{"compound": "Heusler Ni2CuSn", "system": "ε_[111] = -1.2%, uniaxial", "method": "DFT (PBE)", "density of states within about 0.2 eV of the Fermi level [states/eV per atom]": 0.559, "mean Fermi velocity [10⁵ m/s]": 6.071, "energy relative to the unstrained cell [meV/atom]": 1.414, "uniaxial stress, positive in tension [GPa]": -2.823}
{"compound": "Ag1 Cd1 Ir1 Sn1", "space_group": "#4", "system": "(100) biaxial strain, ε = +0.8%", "method": "PET-OMAD-S (machine-learned potential)", "energy relative to the unstrained cell [meV/atom]": 1.285, "mean in-plane stress, positive in tension [GPa]": 1.361}
{"compound": "RbLiTa2O6", "space_group": "R3", "system": "on the lattice of KLiTa2O6", "method": "mBJ", "hole mass (harmonic mean over directions) [m_e]": 1.880}
{"compound": "CuPt-ordered InP0.5As0.5", "system": "(10-10)-plane biaxial strain: +3%, cell clamped out of plane", "method": "GFN1-xTB (tight binding)", "energy relative to the unstrained cell [meV/atom]": 19.20, "mean in-plane stress, positive in tension [GPa]": 3.518}
{"compound": "F1 Hg2 I1", "space_group": "#107", "method": "DFT (r2SCAN)", "hole mass (harmonic mean over directions) [m_e]": 0.723}
{"compound": "Br6 Cd2 Zn1", "space_group": "#164", "method": "PBE+D3(BJ)", "density [g/cm³]": 5.114, "mean distance to the nearest neighbour [Å]": 2.744, "lattice constant a [Å]": 3.907, "lattice constant c [Å]": 18.91, "mean distance from the Br site to its 3 nearest neighbours [Å]": 2.744}
{"compound": "ordered Sc0.5Al0.5N", "space_group": "#12", "system": "ε_[001] = -2%, uniaxial", "method": "DFT (PBEsol)", "energy relative to the unstrained cell [meV/atom]": 4.856, "uniaxial stress, positive in tension [GPa]": -8.033}
{"compound": "Ge1 O8 Si2 Zr1", "space_group": "#1", "method": "DFT (PBEsol)", "energy relative to the C2 order with 100% unlike pairs [meV/atom]": -1.482}